Calculated properties

- Sr2NiGe2 in C2/m, #12: DFT-r2SCAN interband part of Im ε(ω) at a photon energy of 3 eV 8.8, interband part of Im ε(ω) at a photon energy of 5 eV 6.8
- Y6SnS4 in Cmcm: DFT-HSE06 calculated band gap with SOC 0.00 eV
- VMnRuAl in F-43m, #216: DFT-r2SCAN average V Bader charge 1.00 e, average Mn Bader charge -0.44 e, average Ru Bader charge -2.29 e, average Al Bader charge 1.73 e
- BiMgS2Cl in C2/m, #12: DFT-r2SCAN electron mass parallel to the b-axis 0.23 m_0, electron effective mass along a direction 16° from the reciprocal axis c* 0.75 m_0, electron effective mass in a direction tilted 16 degrees from the a axis 1.6 m_0
- BaScGa in P4/nmm: DFT-r2SCAN solar absorptance α_s (opaque) 52 %, light transmittance τ_v of a 10 nm layer 29 %, bandwidth of hyperbolic dispersion 0.00 eV, average imaginary part of the interband relative permittivity (800–2500 nm) 20
- CaCuScSeS2 in Cmcm, #63: DFT-r2SCAN V/N 20.2 Å^3/atom
- Ca2YPd3 in Cmmm, #65: DFT-r2SCAN (remark: metallic, and in good metals electrons carry most of the heat) bulk/shear modulus ratio 2.39, longitudinal wave velocity 4.04 km/s, v_t 2.09 km/s, average speed of sound 2.34 km/s, Debye characteristic temperature 250 K, minimum lattice thermal conductivity 0.59 W/(m·K)
- CeScSi in I4/mmm: DFT-r2SCAN C11 106 GPa, C12 41.4 GPa, C13 32.1 GPa, C33 133 GPa, C44 34.4 GPa, C66 64.3 GPa